3C-carborundum in F-43m, no. 216, Hf(C) defect, q = +2, Hf relaxed off-site to a vacancy–interstitial-like geometry, no electron–phonon scattering, defect density 1e20 cm⁻³ / HSE06 (partly with r2SCAN force constants) + T-matrix and Boltzmann transport (remark: the same calculation in r2SCAN missed its lab check on dopants that give free carriers; the defect's scattering is probably a little low; may not be converged in the phonon mesh; from a small supercell, whose images affect the defect strongly) / 200 K lattice thermal conductivity: 145 W/m-K / 400 K lattice thermal conductivity: 103 W/m-K / 600 K lattice thermal conductivity: 82.2 W/m-K